Computed values

We ran B3LYP-D4/C-PCM on the fifth transition state in the aqueous cleavage of the Si-O bond of SiF3-OSiH3 (a cluster model of SiO2) by water (helped by NH3) (3 further explicit waters, etchant at 1 mol/L, associative path; at this point: Si-O breaks) and found that its Si-O bond distance (bond to the leaving group) is 2.516 Å and its magnitude of the imaginary wavenumber is 51 cm-1.